Simulation summary

Calculations on aluminum triiodide (AlI3) (space group P21/c, #14) with HSE06, corrected for spin-orbit coupling yield a calculated E_g of 4.18 eV.